DFT results

crystal  space group  functional  quadrupole coupling size (B) [MHz]  highest NQR line (B) [MHz]
triclinic BMn11Zr  P1  r²SCAN  0.938  0.514